DFT results

Crystal; Space group; Method; Density of states within about 0.4 eV of the Fermi energy [states/eV per atom]
ordered W₀.₆₈₇₅Mo₀.₃₁₂₅; Pm, monoclinic; DFT-HSE06; 0.363